Calculated properties

α-cristobalite SiO2(101) with 4.9 single silanols per nm², band of the Zr-O stretch of O bonded to Hf and Zr (mixed with the Hf-O stretch of O bonded to Hf and Zr; one mode per cell) at the reacting site after the step Hf-O-H* + ZrCl4 → Hf-O-ZrCl3* + HCl (earlier: HfCl4 binds at O-H and loses Cl as HCl, then H2O replaces the grafted group's Cl with OH, releasing HCl (three times)), 1.6 nm² cell by GGA-PBEsol (remark: not checked against measurements; the product may have lower forms; less sure, as it couples to atoms that were held; rough, from few k-points) => infrared intensity (per cell, summed over both in-plane directions) 47 km/mol
Hf0.5Zr0.5O2:Y,P (3.12 and 3.12 cat%, respectively) in the monoclinic P21/c phase, relaxed lattice parameters and positions (zero stress), one Hf15Zr15YPO64 SQS, no configurational averaging by HSE (remark: not checked against measurements) => computed band gap (counting any defect levels) 5.5 eV
surface reaction OCHC(C)CHO_ads → CCCHO_ads + HCO_ads over Ir(100) by RPBE//rev-vdW-DF2 => activation barrier from the adsorbed reactant 1.27 eV
H interstitial near where pseudomorphic Al0.5Ga0.5N meets the (0001) face of GaN, d = 6.3 Å from interface 1 into Al0.5Ga0.5N, the Ga face (0001) of GaN against Al0.5Ga0.5N, Ga_1N_1 bonding for q = +1, Al_2Ga_1 bonding for q = -1 by HSE (remark: one site in one model; a metastable level; the H stays a proton, with its electrons on the stack's own atoms; its depth differs with its charge; this method missed its lab check) => transition level above valence band of GaN (0/-1) 1.92 eV, transition level below conduction band of GaN (0/-1) 1.29 eV, transition level above valence band of Al0.5Ga0.5N (0/-1) 2.15 eV, transition level below conduction band of Al0.5Ga0.5N (0/-1) 2.00 eV